{"formula": "KSr2TiCl8", "sg": "P2/m", "xc": "r²SCAN+U+rVV10 shifted to the HSE06 gap", "refractive index at long wavelengths": 1.69, "electronic permittivity": 2.84, "refractive index at 589 nm": 1.72, "birefringence at long wavelengths": 0.039, "birefringence at 589 nm": 0.043, "Abbe number": 32}
{"formula": "C18H18ClNO", "sg": "P-1", "xc": "r²SCAN+rVV10", "field gradient Vzz (O) [×10²¹ V/m²]": -15.4, "field gradient's asymmetry (O)": 0.16, "quadrupole coupling size (O) [MHz]": 9.53, "highest NQR line (O) [MHz]": 2.85, "field gradient Vzz (N) [×10²¹ V/m²]": -6.32, "field gradient's asymmetry (N)": 0.62}